{"formula": "LaYAl2O6", "sg": "Imm2, No. 44", "case": "pressurized to 12 GPa", "xc": "PBEsol", "conduction-band effective mass [m0]": 0.72}
{"formula": "BaTeCl", "sg": "C2/m, No. 12", "xc": "r2SCAN", "conduction-band effective mass [m0]": 1.34}